DFT results

Crystal, Space group, Case, Functional, Remark, Result
clean Si(001)-2×1, -, "band of the symmetric Si-H stretch of SiH2 bonded to C and Si (one mode per cell) at the reacting site after the step Si2H6(g) → Si2H5* + H* (at the two atoms of one dimer (bare Si and bare C)), 2.4 nm² cell", DFT (PBEsol), the product may have lower forms, harmonic wavenumber 2098 cm⁻¹
Sn(NMe2)4 adsorbed on bare Rh(111), -, "coverage 1.01 per nm², reacted: split into SnC6H18N3 (on Rh) and C2H6N (on Rh), 1 Sn-N bond opened", rev-vdW-DF2, the same calculation in r2SCAN+rVV10 missed its lab check; other products may be lower, E_ads for reactive adsorption from the gas phase (negative if exothermic) -4.42 eV
NO* → N* + O* on Si-terminated Mo5Si3(110), -, -, rev-vdW-DF2, not checked against measurements, ΔE_rxn (species adsorbed separately) -2.70 eV
"Si0.5Ge0.5(100)-(2×1), with one Cl on each dimer atom", -, "reaction Cl* + SiH3Me → H* + SiH2MeCl (SiH3Me = methylsilane), 1.22 nm² cell", optB88-vdW//r²SCAN+rVV10, r2SCAN+rVV10 missed its lab check on barriers; one random arrangement of the alloy, activation energy Ea referenced to the adsorbed state 1.15 eV; saddle-point energy relative to the isolated reactants 0.89 eV
yttrium dodecaboride, "Fm-3m, no. 225", r2SCAN structure, r²SCAN + Boltzmann transport with a constant mean free path, this method missed its lab check, apparent carrier concentration from the magnitude of the mean Hall coefficient at 295 K 1.32 ×10²² cm⁻³; μH/λ at 295 K (mean free path λ in nm) 2.55 cm²/Vs
Cl substituting for Ni at the Σ3 (111)[1-10] symmetric tilt grain boundary in CsCl-type NiAl, -, 7.04 solute atoms per nm², r²SCAN + Landauer transport, this method missed its lab check on pure metals' clean boundaries; the solute changed the boundary's structure; the solute may have parted the grains; may not be converged, change in specific resistance relative to the clean grain boundary 13.7 fΩ m²; area-normalized resistance 14.4 fΩ m²; R̄ 93.9 %; areal Landauer conductance 0.06541 ×10¹⁵ S/m²
cobalt disilicide, "Fm-3m, no. 225", "fluorite-type structure, in biaxial tension in (111), equal strains in the plane, free along its normal", RPBE, -, mean in-plane Cauchy stress at a biaxial strain of 0.8% 2.47 GPa; mean in-plane Cauchy stress at a biaxial strain of 2% 6.03 GPa; mean in-plane Cauchy stress at a biaxial strain of 4% 11.5 GPa
oxidative addition MoCl4(g) + H2O(g) → MoH(OH)Cl4(g), -, -, transition-state theory with Eckart tunneling on ωB97M-V//ωB97X-D3(BJ), "this method missed its lab check on rates; needs a change of spin, so may be far slower; may be far slower at low pressure", "log10 k_HPL (singlet pathway, T = 100 °C, k in cm³/molecule/s) -44.8; log10 k_HPL (singlet pathway, T = 200 °C, k in cm³/molecule/s) -38.2; log10 k_HPL (singlet pathway, T = 300 °C, k in cm³/molecule/s) -33.9; log10 k_HPL (singlet pathway, T = 400 °C, k in cm³/molecule/s) -30.7"